Calculated properties

Compound; Space group; Method; Result
orthorhombic CaMnO(BO3); Pnma, #62; r2SCAN+U; "electron mass (along c) 2.4 m_e; electron mass (along b) 2.5 m_e; electron mass (along a) 4.8 m_e"
triclinic Ag2NiPdF6; P-1, #2; r2SCAN+U; "electron mass (at 11° from [1−10]) 5.4 m_e; electron mass (at 8° from [111]) 15 m_e; electron mass (at 11° from [10−1]) 26 m_e"